Simulation summary

Task: estimate the r²SCAN result for Mn diffusion by exchange with a vacancy in iridium dioxide [P4_2/mnm] (on Ir's site, paired with a vacancy of Ir) (remark: not checked against measurements).
Answer: solute–vacancy binding enthalpy at 0 K (positive when the pair is bound) 0.07 eV

Q: What does r²SCAN give for a Zn atom (neighbours O at 1.92, 2.00 and 2.06 Å; H at 1.64 Å; nearest metal Zn at 2.98 Å; 1.64 Å from the defect) at an O vacancy holding one H (charge -1; as H on metal; the missing O was bonded to 2 In and 2 Zn; nearest metals In at 1.7 Å, In at 2.1 Å, Zn at 2.3 Å, Zn at 2.3 Å and In at 3.2 Å) in amorphous 4:2:3 indium-gallium-zinc oxide (remark: such values missed their lab check; a learned potential made the glass; metals trap two of the electrons, and in HSE06 such forms are almost never as stable as charge +1)?
A: The ⁶⁷Zn quadrupole coupling constant (C_Q) is 14.0 MHz and the EFG asymmetry parameter η is 0.05.

Task: estimate the r2SCAN on r2SCAN+rVV10 geometries result for reacted HF (split into F (on Si) and H (on Si)) on adsorbate-free Si(111) (2×2) surface with adatoms and rest atoms (coverage 0.65 per nm²) (remark: the real surface's full reconstruction is left out; other products may be lower).
Answer: adsorbate-induced vacuum level shift relative to the adsorbate-free surface 0.08 eV

Q: What does r2SCAN ΔSCF give for N on O's site next to S on O's site in beta-Ga2O3 [C2/m] (charge +1, on the O site with 3 Ga at 1.84 to 1.94 Å, atom: Ga with 5 O at 1.88 to 2.19 Å and 1 S at 2.31 Å, 2.3 Å from the defect) (remark: such values missed their lab check, which had only other elements)?
A: The Ga 2p XPS chemical shift vs. the equivalent site in the defect-free crystal is 0.53 eV, the Ga 2p XPS chemical shift vs. the mean of all gallium sites in the defect-free crystal is 0.48 eV, the initial-state term of ΔEB(Ga 2p) (defective minus perfect crystal, same site) is 0.74 eV and the screening contribution to the Ga 2p binding-energy shift with respect to the corresponding site in the pristine crystal is -0.21 eV.

Task: estimate the r2SCAN + transition-state theory with a kT/h prefactor result for N-vacancy defect near the interface between Al2SiO5 and GaN(0001) (0.8 Å into the GaN from interface 2, the N face, (000-1), of GaN against Al2SiO5, total charge +1, reaction: among the atoms of the N vacancy + H2, a step that breaks Ga-H and Si-H and forms Ga-H and Si-H) (remark: one path at one site in one model; a more direct path may be much lower; not checked against measurements).
Answer: log10 of the ZPE-corrected forward rate constant in s⁻¹ at 125 °C 1.2, log10 of the ZPE-corrected forward rate constant in s⁻¹ at 400 °C 6.2, base-10 logarithm of the reverse rate constant (s⁻¹) including zero-point energy at 125 °C 1.2 and base-10 logarithm of the reverse rate constant (s⁻¹) including zero-point energy at 400 °C 6.2

Q: What does HSE06 give for a H_i-Hf_Al pair in theta-aluminum oxide [C2/m] (charge -1, spin 1/2, on the Al site with 6 O at a mean 1.93 Å, about Cs symmetry, nucleus: O with 3 Al at 1.79 Å, 3.27 Å from the atom with the most spin)?
A: The PAW-sphere p spin population of the atom is 0.006 electrons.

Q: What does ωB97M-V/SMD//B3LYP-D4 give for Al–N bond cleavage in Al(NH2)2(NH3)-NHAl(NH2)2(NH3) (a cluster model of AlN) by F⁻ in aqueous solution (3 further explicit waters, etchant at 1 mol/L, a path on which the metal first binds the new group) (remark: this method missed its lab check; includes the metal's uptake of water; the metal may hold too few waters; forms with a further bridge, which can be much lower, were left out)?
A: The electronic energy of the reactant complex relative to the isolated reactants is -235.1 kJ mol⁻¹, the electronic energy of the first transition state (Al-F bond formation) relative to the separated reactants is -159.9 kJ mol⁻¹, the electronic energy of the first intermediate (bond intact, new non-water ligand on the metal) relative to the separated reactants is -225.1 kJ mol⁻¹, the relative electronic energy of TS2 (H transfer, separated reactants as zero) is -178.1 kJ mol⁻¹, the IM2 electronic energy vs. isolated reactants (non-water ligand added to metal, target bond unbroken) is -208.9 kJ mol⁻¹ and the electronic energy of the third transition state (Al–N bond breaking) with respect to the separated reactants is -179.1 kJ mol⁻¹.

Q: What does r2SCAN-D4/SMD//B3LYP-D4 give for aqueous In-N scission with H3PO4 as the etching species (In(OH)2(H2O)-NHIn(OH)2(H2O) cluster for InN) (3 further explicit waters, etchant at 1 mol/L, a path on which the metal first binds the new group) (remark: this method missed its lab check; includes the metal's uptake of water; the metal may hold too few waters; forms with a further bridge, which can be much lower, were left out)?
A: The G(TS1) − G(separated reactants) for In–O formation at 25 °C is -84.8 kJ mol⁻¹, the G(intermediate) − G(separated reactants) at 25 °C (bond intact, new non-aqua ligand on the metal) is -123.3 kJ mol⁻¹, the G(TS2) − G(separated reactants) for In–N bond breaking with H transfer at 25 °C is -49.5 kJ mol⁻¹ and the ΔG of the product complex vs. separated reactants (25 °C) is -139.9 kJ mol⁻¹.

Task: estimate the r2SCAN+rVV10 on rev-vdW-DF2 geometries result for an ordered monolayer of the phosphonic acid C8H19O3P (R-PO(OH)2 → RPO3H* + ½ H2, R = octyl) on clean nickel (111) surface (remark: not checked against measurements; a small difference, which magnifies errors).
Answer: incremental reaction energy per added molecule (3.21 → 3.85 nm⁻², negative if exothermic) -2.2 eV and incremental reaction energy per added molecule (3.85 → 4.81 nm⁻², negative if exothermic) -2.8 eV

Q: What does harmonic transition-state theory on rev-vdW-DF2 give for the reaction cyclo[C(CH3)(SiCl)CHCHCHCH]* → cyclo[C(CH3)(Si)CHCHCHCH]* + Cl* on Si-terminated ZrSi2(021) (axes c < a < b) (remark: this method missed its lab check on barriers)?
A: The log10 of the forward rate coefficient in s⁻¹ at 200 °C is 9.8, the log10 of the forward rate coefficient in s⁻¹ at 300 °C is 10.5, the log10 of the forward rate coefficient in s⁻¹ at 400 °C is 11.0 and the log10(k_rev/s⁻¹) at 300 °C, per site at unit coverages is 1.8.

Task: estimate the PBEsol on r2SCAN+rVV10 geometries result for a free-standing (010) film of 6 cation layers cut from polar orthorhombic (Pca21) ZrO2 (polar axis c, with 1 NH3 taken up on each face per 27 Å² cell) (remark: not checked against measurements; the bare film is only metastable).
Answer: mean NH3 uptake energy per molecule, relative to the adsorbate-free film (negative if downhill) -1.422 eV

Q: What does r²SCAN give for Mn on Nb's site in ferroelectric LiNbO3 [R3c]?
A: The no. of unpaired electrons for defect charge +2 is 0.0, the no. of unpaired electrons for defect charge +1 is 1, the no. of unpaired electrons for defect charge 0 is 2, the no. of unpaired electrons for defect charge -1 is 3, the no. of unpaired electrons for defect charge -2 is 4 and the no. of unpaired electrons for defect charge -3 is 5.

Q: What does r²SCAN give for Cl diffusion along the Σ7 (321)[-111] symmetric tilt grain boundary in bcc Mo (remark: this method missed its lab check)?
A: The energy difference between substitutional Cl and the most stable state of Cl there is 0.25 eV, the relative energy of the substitutional Cl–vacancy pair on Mo sites, referenced to the most stable Cl state there is 0.85 eV and the E(Cl interstitial or interstitialcy) − E(most stable Cl state there) is 0.00 eV.

Q: What does HSE06 on r2SCAN geometries give for an O atom (bonded to 3 Ga at 1.87 to 2.03 Å) in amorphous ternary oxide containing indium and gallium in a mole ratio of 1 to 5 (defect-free, quenched sample 8) (remark: such values missed their lab check; a learned potential made the glass)?
A: The ¹⁷O NMR quadrupolar coupling parameter C_Q is 3.25 MHz.

Q: What does HSE06 on r2SCAN+rVV10 geometries give for Si-doped orthorhombic Pbcn Hf0.75Zr0.25O2 with 3.12% of cation sites doped (stress-free, one quasi-random Hf23Zr8SiO64 cell) (remark: not checked against measurements)?
A: The computed band gap Eg (counting any defect levels) is 6.02 eV.

Task: estimate the r2SCAN+rVV10 result for the removal of one surface atom as SiF4(g) on initially bare Si0.5Ge0.5(100), with buckled dimers (p(2×2)), after adsorbing 9.8 F per nm² (1.23 nm² cell) (remark: not checked against measurements; a rebuilt layer, which a real surface needn't reach; an upper bound; one random arrangement of the alloy).
Answer: ΔE_rem (minimum over sites found, any ligands supplied by the surface) 2.12 eV